crystal  symmetry  functional  result  measured
Na5Li3Nb8O24  Pm  r²SCAN  formation energy per atom -2.73 eV atom⁻¹  -
AgLi₂B₂  R3̄m, No. 166  PBEsol with the coupling to phonons  Sommerfeld constant γ 3.15 mJ/(mol K²)  -
langasite-type ZrGa₅La₃O₁₄  -  r²SCAN  electronic part of the relative permittivity (εel) 3.87; frequency of the softest optical mode at the Brillouin-zone center 29 cm-1; frequency of the highest optical mode at the Γ point (LO–TO splitting included) 752 cm-1; mean infrared-active phonon frequency 38 cm-1  -
KCeBO₆Te  R3, No. 146  r2SCAN+rVV10  volume per atom 15.6 A^3/atom  -
Ag₂S  Cmcm, No. 63  HSE  theoretical band gap 1.68 eV  Ag2S (P21/c): band gap 0.92 eV
GaAuLa  I4₁md, No. 109  r²SCAN  formation energy per atom -0.84 eV atom⁻¹  -
monoclinic InGaO3  C2/m  r2SCAN+rVV10  magnetization M 0.00 μB/atom  -
PaTc2Si2  I4/mmm  r²SCAN  crystal density 9.49 g cm⁻³; formation energy with respect to competing phases 94 meV/atom; cohesive energy per atom 6.26 eV atom⁻¹; electronic density of states at the Fermi level N(EF) 1.16 per eV per atom  -